Simulation summary

wurtzite GaN (space group P6_3mc, no. 186), Al(Ga)–N(i), charge 0, spin 1/2, about C1 symmetry, nucleus: Al with 5 N at 1.85 to 2.15 Å, part of the defect, 1.85 Å from the atom with the most spin
functional: PBEsol on HSE06 geometries
remark: the isotropic part lacks core polarization
a_iso(²⁷Al): -4.76 MHz
axial hyperfine coupling constant b of ²⁷Al with A∥ = a + 2b: 2.28 MHz

corundum (Al2O3), Al(i) defect, charge -2, spin 1/2, about C3 symmetry, nucleus: Al with 3 O at 1.81 Å and 1 Al at 2.25 Å, 4.67 Å from the atom with the most spin
functional: PBEsol on HSE06 geometries
remark: the state is in doubt; the isotropic part lacks core polarization
a_iso(²⁷Al): 29.3 MHz
axial hyperfine coupling constant b of ²⁷Al with A∥ = a + 2b: 1.62 MHz

wurtzite AlN (space group P63mc), As on Al's site, charge +1, spin 1/2, about Cs symmetry, nucleus: Al with 4 N at 1.87 to 1.89 Å, 1.88 Å from the atom with the most spin, mean of 2 alike
functional: DD-PBE0 on HSE06 geometries
remark: this charge is never the stable one; the isotropic part lacks core polarization
a_iso(²⁷Al): -6.13 MHz
axial hyperfine coupling constant b of ²⁷Al with A∥ = a + 2b: 0.84 MHz

beta-Si3N4 (space group P63/m), Al on Si's site next to C on N's site, charge +1, spin 1/2, on the N site with 3 Si at a mean 1.73 Å, about C1 symmetry, nucleus: Al with 3 N at 1.78 to 1.79 Å and 1 C at 2.26 Å, part of the defect, 2.26 Å from the atom with the most spin
functional: HSE06
remark: the isotropic part lacks core polarization
a_iso(²⁷Al): 8.78 MHz
axial hyperfine coupling constant b of ²⁷Al with A∥ = a + 2b: 9.96 MHz

anatase TiO2, Al(Ti)–V(O), charge +2, spin 1/2, about C1 symmetry, nucleus: Al with 5 O at 1.77 to 1.86 Å, part of the defect, 5.69 Å from the atom with the most spin
functional: DD-PBE0 on HSE06 geometries
remark: the defect's images may have set the spin's place; the isotropic part lacks core polarization
a_iso(²⁷Al): -0.16 MHz
axial hyperfine coupling constant b of ²⁷Al with A∥ = a + 2b: 0.09 MHz

tetragonal TiSrO3, Al(Ti) defect, charge 0, spin 1/2, about C1 symmetry, nucleus: Al with 6 O at 1.88 to 1.95 Å, part of the defect, 1.92 Å from the atom with the most spin
functional: PBEsol on HSE06 geometries
remark: this charge is never the stable one; some of the distortion may be the host's own; the isotropic part lacks core polarization
a_iso(²⁷Al): -13.6 MHz
axial hyperfine coupling constant b of ²⁷Al with A∥ = a + 2b: 0.45 MHz

Si-I, Al(Si)–Zn(Si), charge 0, spin 1/2, about Cs symmetry, nucleus: Al with 3 Si at 2.40 to 2.41 Å and 1 Zn at 2.88 Å, part of the defect, 4.02 Å from the atom with the most spin
functional: r²SCAN on HSE06 geometries
remark: the cell is far too small for this state; the isotropic part lacks core polarization
a_iso(²⁷Al): -3.68 MHz
axial hyperfine coupling constant b of ²⁷Al with A∥ = a + 2b: 2.40 MHz

monoclinic HfO2, Al(Hf)–N(O), charge +3, spin 1/2, on the O site with 3 Hf at a mean 2.08 Å, about C1 symmetry, nucleus: Al with 4 O at 1.81 to 1.89 Å and 1 N at 1.92 Å, part of the defect, 1.92 Å from the atom with the most spin
functional: HSE06
remark: the isotropic part lacks core polarization
a_iso(²⁷Al): 16.9 MHz
axial hyperfine coupling constant b of ²⁷Al with A∥ = a + 2b: 4.00 MHz